First-principles data

Compound, Symmetry, Theory, Remark, Result
MnSrSbAs, "Imm2, orthorhombic", r2SCAN meta-GGA, -, largest atomic moment 4.01 μB; magnetisation 0.00 T; size of the spin polarisation at Fermi level 0.0 %; lead of parallel spins over the best other order -390 meV per magnetic atom
LiCaCoF6, P-31c, r2SCAN meta-GGA, -, calculated band gap 2.68 eV
Co2KS3, "Cmcm, orthorhombic", r2SCAN meta-GGA, -, formation energy -0.69 eV per atom
TbTl4Te5, "R-3m, rhombohedral", r2SCAN+rVV10, 4f moments left out, magnetic moment 0.00 μB per atom
CrGaCoO4, "Imma, orthorhombic", r2SCAN meta-GGA, -, volume 10.3 Å³ per atom
vanadium(III) oxyfluoride, "Cmmm, orthorhombic", r2SCAN+rVV10, -, volume 10.8 Å³ per atom
CrW5P2, "P-4m2, tetragonal", r2SCAN meta-GGA, -, formation energy 0.19 eV per atom
Hg3Te2Br2, "I2_13, cubic", HSE06+D3, -, magnetic moment 0.00 μB per atom